First-principles data

Compound, System, Theory, Remark, Result
dissociation of adsorbed SiH2Cl2 into SiHCl2* and H* on Si-terminated NbSi2(10-12), -, r2SCAN+rVV10//rev-vdW-DF2, the same calculation in rev-vdW-DF2 missed its lab check, Ea from the adsorbed reactant 0.03 eV; ETS − E(gas-phase reactant) -0.90 eV
reaction Pt(MeCp)(CH3)2* → Pt(CH3)2* + (MeCp)* on Pt(111), -, optB88-vdW//rev-vdW-DF2, the same calculation in rev-vdW-DF2 missed its lab check, Ea from the adsorbed reactant 0.27 eV
the reaction CHCHCHCHCCHCHCH* → CHCHCHCHC* + CHCHCH* on Al-terminated θ-CuAl2(001), -, r2SCAN+rVV10//rev-vdW-DF2, the same calculation in rev-vdW-DF2 missed its lab check; the surface itself rearranges, Ea from the adsorbed reactant 1.46 eV
splitting of chemisorbed HCO into adsorbed CO and a hydrogen adatom on Si-terminated MoSi2(112) with the tetragonal structure, -, RPBE//rev-vdW-DF2, -, Ea from the adsorbed reactant 0.85 eV
BN* → B* + N* step on silicon-terminated C54-TiSi2(111), -, rev-vdW-DF2, "this method missed its lab check; the surface itself rearranges; the barrier may be too low, as DFT didn't follow the whole path", Ea from the adsorbed reactant 1.35 eV
elementary step HCOOH* + * → HCOO* + H* on Mo(111), -, r2SCAN+rVV10//rev-vdW-DF2, the same calculation in rev-vdW-DF2 missed its lab check, Ea from the adsorbed reactant 0.52 eV; ETS − E(gas-phase reactant) -1.45 eV
CH2NCC* dissociation into CH2* and CCN* on the Ni/Si-terminated NiSi(111) surface, -, optB88-vdW//rev-vdW-DF2, the same calculation in rev-vdW-DF2 missed its lab check, Ea from the adsorbed reactant 1.20 eV
cyclo[CH(SiCl2)CHCHCHCH]* to cyclo[CH(SiCl)CHCHCHCH]* + Cl* over Ni-terminated δ-Ni2Si(100) (axes b < a < c), -, rev-vdW-DF2, this method missed its lab check, Ea from the adsorbed reactant 0.28 eV
reaction Ta(N(CH3)2)3N* → Ta(N(CH3)2)2N* + N(CH3)2* on N-terminated ε-TaN(10-11), -, RPBE//rev-vdW-DF2, -, Ea from the adsorbed reactant 0.26 eV
the reaction cyclo[C(CH2CH3)(SiH2)CHCHCHCH]* → cyclo[C(CH2CH3)(SiH)CHCHCHCH]* + H* on Si-terminated CoSi2(111), -, r2SCAN+rVV10//rev-vdW-DF2, the same calculation in rev-vdW-DF2 missed its lab check, Ea from the adsorbed reactant 0.23 eV
"H loss from cyclo[CH2CHCHCHCH2CHCHCH]* to the surface, giving cyclo[CCHCH2CHCHCHCH2CH]* + H*, on Rh(111)", -, optB88-vdW//rev-vdW-DF2, the same calculation in rev-vdW-DF2 missed its lab check, Ea from the adsorbed reactant 0.62 eV
CH3CH2C(a) → CH3CHC(a) + H(a) on CoSi(100)-Co/Si, -, optB88-vdW//rev-vdW-DF2, the same calculation in rev-vdW-DF2 missed its lab check, Ea from the adsorbed reactant 0.78 eV
dissociation step *Ir(C2H4)2 → *Ir(C2H4) + *C2H4 on the (111) facet of Ir, -, r2SCAN+rVV10//rev-vdW-DF2, the same calculation in rev-vdW-DF2 missed its lab check, Ea from the adsorbed reactant 0.28 eV
scission of SiHI* into SiH* and I* on the (011) face of IrSi terminated by Si (axes b < a < c), -, optB88-vdW//rev-vdW-DF2, the same calculation in rev-vdW-DF2 missed its lab check, Ea from the adsorbed reactant 0.45 eV
cyclo[C(CHC)CCCHCHCH]* → CCHCHCHC(C)CHC* on Ru(10-11), -, rev-vdW-DF2, "this method missed its lab check; the barrier may be far too high, as the path may not begin at the reactant's lowest pose", Ea from the adsorbed reactant 1.23 eV
reaction Al(CH3CH(CH2)CH3)Cl2* → AlCl2* + CH3CH(CH2)CH3* on Al/Ni-terminated NiAl(110), -, rev-vdW-DF2, this method missed its lab check, Ea from the adsorbed reactant 0.74 eV; ETS − E(gas-phase reactant) -1.04 eV
the reaction AlHCl2* → AlHCl* + Cl* on Al-terminated Al3Ti(110), -, RPBE//rev-vdW-DF2, -, Ea from the adsorbed reactant 0.30 eV; ETS − E(gas-phase reactant) -0.97 eV
the reaction CHNH* → CNH* + H* on Si-terminated TaSi2(10-12), -, r2SCAN+rVV10//rev-vdW-DF2, the same calculation in rev-vdW-DF2 missed its lab check; the surface itself rearranges, Ea from the adsorbed reactant 1.25 eV
the reaction MoBr3* → MoBr2* + Br* on Si-terminated Mo3Si(110), -, rev-vdW-DF2, this method missed its lab check, Ea from the adsorbed reactant 0.18 eV
reaction HiPr-amd* → iPr-amd* + H* on Al/Co-terminated CoAl(110), "HiPr-amd: N,N'-diisopropylacetamidine, iPr-amd: N,N'-diisopropylacetamidinate", RPBE//rev-vdW-DF2, "the program warned about an electronic state; the reactant is unbound in this method, so this means little", Ea from the adsorbed reactant 0.75 eV
the reaction SiH3N(CH3)2* → N(CH3)2* + SiH3* on Si-terminated PtSi(011) (axes b < a < c), -, RPBE//rev-vdW-DF2, -, Ea from the adsorbed reactant 0.53 eV; ETS − E(gas-phase reactant) 0.22 eV
dissociation step Al(N(CH3)2)2Cl(ad) → Al(N(CH3)2)2(ad) + Cl(ad) on the Al-terminated γ-TiAl(110) slab, -, optB88-vdW//rev-vdW-DF2, the same calculation in rev-vdW-DF2 missed its lab check, Ea from the adsorbed reactant 0.43 eV; ETS − E(gas-phase reactant) -2.45 eV
the reaction Si(CH3)3(N(C(CH3)(NCH3))(CH3))* → Si(CH3)2(N(C(CH3)(NCH3))(CH3))* + CH3* on Cu(111), -, rev-vdW-DF2, this method missed its lab check, Ea from the adsorbed reactant 1.56 eV; ETS − E(gas-phase reactant) 0.59 eV
the reaction Mo(NH)(OH)Cl* → Mo(NH)Cl* + OH* on Mo/N-terminated β-Mo2N(001), -, RPBE//rev-vdW-DF2, -, Ea from the adsorbed reactant 0.58 eV